| Crystal | Symmetry | System | Functional | Remark | Result | lab value |
|---|---|---|---|---|---|---|
| Ca2Mg2SiGe | Pmc21 | - | HSE06 | - | theoretical energy gap 0.3 eV | - |
| LaZnAsN | R3m | - | BLYP | - | average DOS within approximately ±0.2 eV of the Fermi level 0.719 states/eV per atom; average v_F 2.734 10⁵ m/s | - |
| AlB2-type ZrB2 | - | applied [0001]–[1-100] shear of +3% | r2SCAN | without LO-TO splitting | highest optical phonon frequency at Γ 772 cm⁻¹ | - |
| CsTlO2 | R-3m | - | SevenNet-0 (machine-learned potential) | - | C11 74.40 GPa; C12 74.41 GPa; C13 34.16 GPa; C33 122.3 GPa; C44 20.25 GPa | - |
| V2MoTe6 | C2/m | - | HSE06+D3(BJ) | doubtful | average DOS within approximately ±0.2 eV of the Fermi level 0.228 states/eV per atom | - |
| LaHfGe | P4/nmm | - | PBEsol | - | formation energy from the elements -0.6 eV atom⁻¹ | - |
| MgZnIn | P-62m | - | WC | - | volume per atom 20 Å3/atom | - |
| LiAuH2 | R-3m | - | WC | - | theoretical energy gap 0.4 eV | - |
| Zr2N2Se | P63/mmc | -0.5% isotropic strain within the (0001) plane | HSE06 | - | out-of-plane strain normal to (0001) 0.353 % | - |
| Co4Ag | Immm | - | MACE-MPA-0 (machine-learned potential) | - | maximum zone-centre phonon frequency ω_max of the modelled cell 247.3 cm⁻¹ | - |
| LiHSe | Cc | -0.8% [001] uniaxial strain | optB88-vdW | - | theoretical energy gap 2.6 eV | - |
| SrMgAu2Al2 | P-3m1 | - | r2SCAN+SOC | - | volume per atom 22 Å3/atom | - |
| WCo5 | P-62m | - | HSE06 | doubtful | volume per atom 12 Å3/atom | - |
| Sr2AuN | R-3m | - | PBEsol | doubtful | directionally averaged hole effective mass (harmonic mean) 2.048 m_0 | - |
| ordered Ga0.5Al0.5N | R3m | - | HSE06 | - | lowest zone-centre optic mode frequency (negative when imaginary) 118.7 cm⁻¹ | - |
| Ca3GeO5 | P-43m | - | rigid-ion Morse (force field) | - | volume per atom 15 Å3/atom | - |
| SrIrFeB2 | I-4m2 | - | RPA@PBEsol | doubtful: it includes the strain energy of another functional's geometry | formation energy from the elements -0.3 eV atom⁻¹ | - |
| Sc3Hf2AlRh6 | Immm | - | r2SCAN | - | cell parameter a 4.546 angstrom; b lattice parameter 6.310 angstrom; c-axis lattice parameter 13.61 angstrom; density 9.666 g/cm^3; average nearest-neighbor distance ⟨d_NN⟩ 2.731 angstrom; shortest Al–X distance (X in the first shell) 2.749 angstrom | - |
| ordered TaTiGe0.5Si0.5 | P4mm | applied [110]–[001] shear of +1.5% | HSE06 | - | average DOS within approximately ±0.2 eV of the Fermi level 0.405 states/eV per atom; E_strained − E_unstrained 0.416 meV per atom; shearing stress (τ) 0.875 GPa | - |
| ordered Sn0.5Ge0.5O2 | Cmmm | - | HSE06 | - | theoretical E_g (direct) 2.929 eV | - |
| tetragonal BaO2 | - | +1.5% [001] uniaxial strain | LDA | - | static dielectric constant ε_0 14 | unstrained BaO2 (I4/mmm): static permittivity 10.7 (298 K, at 2 MHz) |
| TaZn3 | P-6m2 | - | optB88-vdW | - | average DOS within approximately ±0.2 eV of the Fermi level 0.529 states/eV per atom; average v_F 5.410 10⁵ m/s | - |
| HfIrAu2 | P4/mmm | - | rev-vdW-DF2 | - | theoretical energy gap 0.0 eV | - |
| MoGeP | P4/nmm | - | r2SCAN | - | average DOS within approximately ±0.2 eV of the Fermi level 0.741 states/eV per atom | - |
| ordered MgS0.8Se0.2 | R3m | - | HISS | - | theoretical energy gap 4.2 eV | - |
| BaAg2SnS4 | I222 | - | optB88-vdW | without LO-TO splitting | highest optical phonon frequency at Γ 319 cm⁻¹ | - |
| CaLaPdCu | Amm2 | - | PBEsol | - | average DOS within approximately ±0.2 eV of the Fermi level 0.687 states/eV per atom; average v_F 3.864 10⁵ m/s; Hill shear modulus 21.02 GPa; polycrystalline Young's modulus (Hill) 56.02 GPa; Drude plasma energy ħω_p averaged over directions 3.780 eV; directionally averaged resistivity–mean free path product 15.58 10⁻¹⁶ Ω m² | - |
| Y2AgC | R-3m | - | MACE-MPA-0 (machine-learned potential) | without LO-TO splitting | highest optical phonon frequency at Γ 295 cm⁻¹ | - |
| Mg3CaO4 | Pmmm | - | HSE06 | - | theoretical E_g (direct) 5.725 eV | - |
| LaIrGe | P4/nmm | - | HSE06 | - | Hill shear modulus 51.38 GPa; polycrystalline Young's modulus (Hill) 123.2 GPa; C11 194.8 GPa; C12 69.39 GPa; C13 32.33 GPa; C33 63.62 GPa | - |
| TiNiCo5 | P4/mmm | - | PET-OMat-S (machine-learned potential) | - | C44 72.72 GPa; ν_VRH 0.380 | - |
| Na2Pb2S3 | C2/m | - | PBEsol | - | volume per atom 28 Å3/atom | - |